DFT results

* interstitial Ga near the interface of amorphous HfO2 on amorphous In3GaZn2O8, 3.5 Å into the amorphous HfO2 from interface 1, bonded to 5 O at charge +3, bonded to 1 Hf + 3 O at charge +1: DFT-HSE06 (remark: one site in one model; one charge is only metastable; not converged with the cell's size; this method missed its lab check; includes rebonding) vertical trap level E<sub>T</sub> − E<sub>V</sub>(a-In<sub>3</sub>GaZn<sub>2</sub>O<sub>8</sub>) for charge +1 → +2 0.80 eV, lattice relaxation energy following the vertical +1 → +2 transition 1.47 eV, ΔQ (+2/+1) 6.6 amu^½ Å